According to transition-state theory on HSE06-D3(BJ)//r²SCAN+rVV10 with a CCSD(T) cluster correction, the reaction O-H* + SiMe4 → O-SiMe3* + CH4 (first ligand exchange) on OH-covered a-SiO2 with 4.1 OH sites per nm² (lateral cell size 1.45 nm²) (remark: r2SCAN+rVV10 missed its lab check on barriers; one patch of a glass that a learned potential made; the reference surface relaxed to a lower form) has a log10 of the rate constant of crossing the barrier in s⁻¹ (from the adsorbed state, 300 °C) of -2.1 and a log10 of the rate constant of crossing the barrier in s⁻¹ (from the adsorbed state, 400 °C) of 0.2. According to optB88-vdW on rev-vdW-DF2 geometries, an ordered monolayer of the amine C10H6F17N (R-NH2 → RNH2*, R = 1H,1H,2H,2H-perfluorodecyl) on bare Ru(0001) (2.65 molecules per nm², 1 per cell) (remark: not checked against measurements) has a reaction energy per molecule (from the uncoated surface and the gas, negative if favourable) of -2.40 eV. According to rev-vdW-DF2//r²SCAN+rVV10, the reaction Ag(OCH3)* → Ag vacancy + Ag(OCH3)(g) at a top Ag atom (originally bonded to 4 Cl) on AgCl (100) (A = 1.81 nm² per surface cell) (remark: not checked against measurements; the whole slab distorted, so it may not be the real surface) has a desorption energy of the etch product of 2.64 eV. According to HSE06 hybrid DFT, interstitial Ar in ceria (CeO2) (space group Fm-3m) (remark: the carriers may be the host's own; r2SCAN misplaces the host's 4f levels; a lower state may be missing; the guest may have taken a host atom's site; the host's gap may be too narrow; this method missed its lab check) has a transition level above valence band (+2/0) of 0.48 eV and a transition level below conduction band (+2/0) of 3.15 eV. At the GGA-PBEsol level, the band of the up-and-down vibration of H bonded to three Mo (mixed with the in-plane vibration of H bonded to three Mo; 2 modes per cell) at the reacting site after the step H2 → H* + H* (H2 dissociates at a bond to H) on adsorbate-free Mo(110) (A_cell = 1.1 nm²) (remark: not checked against measurements; the product may have lower forms) shows an infrared intensity (per cell, field normal to the surface) of 0.7 km/mol. At the r²SCAN ΔSCF on r²SCAN+rVV10 geometries level, an I atom (bonded to Si, and to Zr of the surface; accepting 2 H bonds from O) of intact adsorbed SiH2I2 on hydroxylated monoclinic ZrO2(-111), with 4.5 bridging OH per nm² (coverage 0.75 per nm²) (remark: not checked against measurements; at best metastable, as a reacted form is lower; a bond of the surface opens) shows a core-level I 3d5/2 binding-energy shift (relative to I bonded to Si in gaseous SiH2I2) of -3.04 eV, an initial-state part of the I 3d5/2 shift (relative to I bonded to Si in gaseous SiH2I2) of -1.52 eV and a final-state (screening) part of the I 3d5/2 shift (relative to I bonded to Si in gaseous SiH2I2) of -1.52 eV. At the r2SCAN meta-GGA level, an O atom (bonded to 2 Ga and 1 Zn; 1.65 Å from the defect) at interstitial H (charge -1; as a hydroxyl; nearest metals Ga at 2.5 Å, Zn at 2.5 Å, Ga at 2.5 Å, Ga at 2.7 Å and Ga at 2.8 Å) in amorphous Ga-Zn oxide (Ga:Zn = 2:1) (remark: not checked against measurements; a learned potential made the glass; metals trap two of the electrons; without the cell's charged background, about 0.2 eV higher per unit of positive charge; with the core hole its sign may differ) shows an initial-state O 1s binding-energy shift (relative to its element's mean in the defect-free film) of -0.07 eV and an initial-state O 1s binding-energy shift (relative to the same atom without the defect) of 0.11 eV. According to transition-state theory with Eckart tunneling on r²SCAN-D4//ωB97X-D3(BJ), the formation of Mo(OH)BrCl4 from MoOCl4 and HBr via gas-phase addition (remark: not checked against measurements; may be far slower at low pressure) has a log10 of the rate constant in cm³ molecule⁻¹ s⁻¹ (100 °C, high-pressure limit) of -24.5, a log10 of the rate constant in cm³ molecule⁻¹ s⁻¹ (200 °C, high-pressure limit) of -22.2, a log10 of the rate constant in cm³ molecule⁻¹ s⁻¹ (300 °C, high-pressure limit) of -20.7 and a log10 of the rate constant in cm³ molecule⁻¹ s⁻¹ (400 °C, high-pressure limit) of -19.5. According to binary-encounter-Bethe (BEB) theory on G0W0 levels//ωB97X-D3(BJ), gaseous AlMe2(nBu) (name: butyldimethylaluminium) (remark: not checked against measurements) has a total electron-impact ionization cross section at 10 eV of 0.119 Å², a total electron-impact ionization cross section at 12 eV of 0.791 Å², a total electron-impact ionization cross section at 15 eV of 3.25 Å², a total electron-impact ionization cross section at 20 eV of 8.48 Å², a total electron-impact ionization cross section at 30 eV of 15.7 Å² and a total electron-impact ionization cross section at 50 eV of 21.1 Å². According to PBE0-D3(BJ)/SMD//B3LYP-D4 with no outer waters, the aqueous conversion of [CuF2(H2O)4]⁺ (octahedral, triplet) to [CuF2(H2O)3]⁺ (square pyramidal, singlet) (balanced by liquid water) (remark: not checked against measurements) has a standard Gibbs energy change at 25 °C of 45.4 kJ/mol. At the HSE06 on r²SCAN geometries level, an O atom (bonded to 2 In and 2 Ga; 2.61 Å from the defect) at an O vacancy (charge 0; the missing O was bonded to 3 In and 1 Ga; nearest metals In at 1.6 Å, In at 2.0 Å, Ga at 2.4 Å, In at 2.4 Å and In at 3.7 Å) in a-InGaO (In:Ga = 1:1) (remark: such values missed their lab check; a learned potential made the glass) shows a quadrupole coupling C_Q of ¹⁷O of -3.89 MHz. At the r2SCAN meta-GGA level, a CuInP2S6-type monolayer of AgGaP2S6 (relaxed from a polar start) (remark: not checked against measurements; it has no polar well) shows a valence band maximum relative to the vacuum above of -6.064 eV and a conduction band minimum relative to the vacuum above of -4.375 eV. According to r2SCAN meta-GGA, an O atom (bonded to 3 Ga; 3.16 Å from the defect) at an O vacancy holding one H (charge -1; as H on metal; the missing O was bonded to 1 In and 2 Ga; nearest metals Ga at 1.4 Å, Ga at 1.6 Å, In at 2.4 Å, Ga at 2.9 Å and Ga at 3.4 Å) in a-InGaO (In:Ga = 1:5) (remark: such values missed their lab check; a learned potential made the glass; metals trap two of the electrons, and in HSE06 such forms are almost never as stable as charge +1) has a quadrupole coupling C_Q of ¹⁷O of 4.31 MHz and a field-gradient asymmetry η of 0.12. At the r²SCAN on r²SCAN+rVV10 geometries level, HfS2 (P-3m1) with N on 2.08% of the S sites (6.2×10²⁰ cm⁻³) (bulk layered crystal, periodic array of neutral dopants, at the undoped r2SCAN+rVV10 lattice, no spin-orbit coupling) (remark: not checked against measurements) shows a band velocity relative to the undoped band's (corrected for the array's band folding, at the Fermi surface) of 0.94, a spectral weight kept by the unfolded band (at the Fermi surface) of 93 %, a share of the band on N (at the Fermi surface) of 0.5 % and a share of the band on the replaced atom before doping (at the Fermi surface) of 2.0 %. According to r2SCAN meta-GGA, an O atom (bonded to 3 In; to 3 In and 1 Zn without the defect; 2.67 Å from the defect) at an O vacancy holding two H (charge 0; as two H on metals; the missing O was bonded to 4 In; nearest metals In at 2.1 Å, In at 2.3 Å, In at 2.4 Å, In at 2.8 Å and Zn at 3.7 Å) in a-InZnO (In:Zn = 2:1) (remark: not checked against measurements; a learned potential made the glass; with the core hole its sign may differ) has an initial-state O 1s binding-energy shift (relative to its element's mean in the defect-free film) of 0.23 eV and an initial-state O 1s binding-energy shift (relative to the same atom without the defect) of 0.23 eV. According to optB86b-vdW on r²SCAN geometries, dissolved Ir in Ti5Si3 (space group P63/mcm) (rich limits set by the pure elements or spontaneous vacancies, ignoring other compounds) (remark: the same calculation in r2SCAN missed its lab check) has an equilibrium activation energy of diffusion by Ti vacancies, from its most stable site (Ti-rich) of 6.77 eV and an equilibrium activation energy of diffusion by Ti vacancies, from its most stable site (Si-rich) of 4.20 eV. At the HSE06 hybrid DFT level, a pair made of a Li atom occupying a Ga lattice site and a Fe atom occupying a Ga lattice site in wurtzite GaN (charge -1, spin 3, about Cs symmetry, nucleus: Fe with 4 N at 1.88 to 2.00 Å, part of the defect and with the most spin) (remark: transition-metal guests' couplings missed their lab check; a state with opposed spins is lower; not HSE06's ground state; the orbital term is left out, and may be large) shows an isotropic ⁵⁷Fe hyperfine coupling a of -12.1 MHz and an axial ⁵⁷Fe hyperfine coupling b (A∥ = a + 2b) of -0.15 MHz. According to DD-r²SCAN, a N atom occupying an O lattice site in anatase O2Ti (space group I4_1/amd, No. 141) (total spin moment of 1 μB in the +2 charge state and 0 μB in the +1 charge state, with a metastable structure in the +1 charge state) (remark: one charge is never the lowest (negative U); it has rearranged away from the named sites; a lower electronic state was found; such values missed their lab check) has a relaxation energy (charge +2, from the geometry of charge +1) of 1.39 eV and a relaxation energy (charge +1, from the geometry of charge +2) of 1.29 eV. At the ωB97M-V/SMD//B3LYP-D4 level, the aqueous cleavage of the Si-Si bond of SiF3-SiH2OH (a cluster model of silicon) by F⁻ (3 further explicit waters, etchant at 1 mol/L, associative path) (remark: this method missed its lab check) shows an electronic energy of the product complex relative to the separated reactants of -226.4 kJ/mol. At the r²SCAN on HSE06 geometries level, a pair made of a Zr atom occupying an Al lattice site and a C atom occupying a N lattice site in w-AlN (charge -1, spin 1/2, about Cs symmetry, nucleus: Zr with 4 N at 2.09 to 2.78 Å and 1 C at 2.14 Å, part of the defect and with the most spin) (remark: hardly checked against measurements for such a metal; the orbital term is left out, and may be large; the isotropic part lacks core polarization; in a test radical the isotropic part was over 25% off the all-electron value) shows an axial ⁹¹Zr hyperfine coupling b (A∥ = a + 2b) of -11.2 MHz. At the r2SCAN meta-GGA level, an In atom (bonded to 5 O; 3.95 Å from the defect) at interstitial H (charge -1; as a hydroxyl; nearest metals Zn at 2.5 Å, In at 2.6 Å, In at 2.8 Å, Zn at 2.8 Å and In at 3.5 Å) in a-InZnO (In:Zn = 1:1) (remark: such values missed their lab check, which had only other elements; a learned potential made the glass; it may ionize in a larger cell; metals trap two of the electrons, and in HSE06 such forms are almost never as stable as charge +1; includes a lasting rearrangement of the glass) shows a quadrupole coupling C_Q of ¹¹⁵In of 170 MHz and a field-gradient asymmetry η of 0.77. At the HSE06 on r²SCAN geometries level, an excess Mo atom in non-crystalline Ta2O5 (charge: +5, configurational average over supercells) (remark: not checked against measurements; a learned potential made the glass; a lower path may be missing; a saddle is unconfirmed) shows a barrier to migrate 10 Å from its lowest site of 3.32 eV. According to r2SCAN meta-GGA, an O atom (neighbours Zn at 1.90 Å (which has 4 O), Zn at 1.95 Å (4 O), Zn at 1.97 Å (4 O), Zn at 2.10 Å (4 O); 3.32 Å from the defect) at an O vacancy with one H 2.2 Å away (charge 0; as H on metal; the missing O was bonded to 4 Zn; the metals nearest to the vacant site are Zn at 1.5 Å, Zn at 2.3 Å, Zn at 2.9 Å, Zn at 3.1 Å and Zn at 3.2 Å) in a-In–Ga–Zn–O with cation ratio In:Ga:Zn = 1:1:4 (remark: a learned potential made the glass; it may ionize in a larger cell; this form is never the stable one in HSE06) has a net s spin on the atom (in its PAW sphere) of 0.005 electrons and a net p spin on the atom (in its PAW sphere) of 0.031 electrons. At the optB88-vdW//rev-vdW-DF2 level, the elementary step CH3CH(CH3)OH* → CH3CH(CH3)O* + H* on Ir(111) precovered with 1.9 cyclopentadienyl groups per nm² (lateral cell area: 1.61 nm²) (remark: the same calculation in rev-vdW-DF2 missed its lab check on clean surfaces' barriers; the layer has a lower arrangement that the search missed; any barrier to entering the layer is left out) shows an energy of the transition state relative to the gas-phase reactant of -0.17 eV. According to transition-state theory on r²SCAN+rVV10 with RPBE's prefactor, a single Pd adatom at a close-packed step of fcc Co(100) (remark: this method missed its lab check on barriers; the prefactor is assumed, and may be tenfold off) has a rate per path of descending the step by exchange (25 °C) of 0.19 s⁻¹, a rate per path of descending the step by exchange (100 °C) of 80 s⁻¹, a rate per path of descending the step by exchange (250 °C) of 80000 s⁻¹ and a rate per path of descending the step by exchange (400 °C) of 3.7e+06 s⁻¹. According to r2SCAN meta-GGA, a pair made of interstitial H and substitutional N in cubic diamond (C) (total spin moment of 1 μB in the +1 charge state and 0 μB in the 0 charge state) (remark: this method missed its lab check) has a transition level above valence band (+1/0) of 0.42 eV and a transition level below conduction band (+1/0) of 3.93 eV. According to r2SCAN meta-GGA, an O atom (bonded to 2 In and 1 Ga; 3.83 Å from the defect) at an O vacancy holding one H (charge -1; as H on metal; the missing O was bonded to 3 In; nearest metals In at 1.7 Å, In at 1.7 Å, In at 2.2 Å, Zn at 3.1 Å and Zn at 3.3 Å) in underdense amorphous InGaZnO4 of density 4.75 g/cm³ (remark: such values missed their lab check; a learned potential made the glass; it may ionize in a larger cell; metals trap two of the electrons, and in HSE06 such forms are almost never as stable as charge +1) has a quadrupole coupling C_Q of ¹⁷O of -4.00 MHz and a field-gradient asymmetry η of 0.65. According to r2SCAN meta-GGA, a Ga atom (bonded to 4 O; 2.50 Å from the defect) at an O vacancy holding two H (charge +2; as one H on metal and a hydroxyl; the missing O was bonded to 2 Ga and 1 Zn; nearest metals Ga at 1.8 Å, Ga at 2.1 Å, Zn at 2.5 Å, Ga at 2.9 Å and Ga at 3.1 Å) in amorphous Ga-Zn oxide (Ga:Zn = 5:1) (remark: such values missed their lab check; a learned potential made the glass) has a quadrupole coupling C_Q of ⁷¹Ga of -21.6 MHz and a field-gradient asymmetry η of 0.30. At the level of a mean-field microkinetic model on rev-vdW-DF2 (worse than guessing on published processes), Rh(100) surface under thermal ALD of Rh with [RhCl(PF3)2]2 and CH3OH supplied in turn (doses: 10 Pa for 2 s then 100 Pa for 10 s, with 5 s purges) (remark: this model missed its lab check; no growth of Rh; that may be false, as this functional puts deposition too far uphill) shows a net Rh growth per cycle (100 °C) of 0.14 atoms/nm². According to rev-vdW-DF2, the band of the bend of SiH bonded to Ge and two Si (2 modes per cell) at the reacting site after the step Br* + H* → HBr(g) (at two bonded surface atoms (Ge-Br and Ge-H)) on otherwise hydrogen-covered silicon (110) face (A_cell = 1.3 nm²) (remark: not checked against measurements; the product may have lower forms) has an infrared intensity (per cell, field normal to the surface) of 2.0 km/mol. At the r2SCAN meta-GGA level, a Ga atom (bonded to 4 O at 1.80 to 1.88 Å) in a-In–Ga–Zn–O with cation ratio In:Ga:Zn = 2:1:2 (defect-free, melt-quenched sample 7) (remark: such values missed their lab check; a learned potential made the glass) shows a quadrupole coupling C_Q of ⁷¹Ga of -15.6 MHz and a field-gradient asymmetry η of 0.49. According to r²SCAN+rVV10, polar orthorhombic (Pca21) HfO2 with Al on 6.25% of the cation sites and Mo on 3.12% of the cation sites (cell and ions relaxed to zero stress, single Hf29Al2MoO64 SQS cell, single-domain state, 1 along the long axis, 3 along P measured from the fluorite phase) (remark: not checked against measurements) has a piezoelectric constant e33 of -1.84 C/m², a piezoelectric constant e31 of -2.79 C/m², a piezoelectric constant e32 of -1.96 C/m², a piezoelectric constant e15 of -0.47 C/m² and a piezoelectric constant e24 of 0.68 C/m².